monoclinic HfO2 in P21/c, Pd on Hf's site, net spin 1 μB at charge -1 and 0 μB at charge -2, in a metastable form at charge -2
functional: DD-r²SCAN
remark: a lower electronic state was found; such barriers missed their lab check, and real ones can be far lower
ΔEb for electron capture, q = -1 (classical, from potential energy curves along the configuration coordinate): 0.67 eV
Marcus barrier for electron capture in charge state -1: 0.61 eV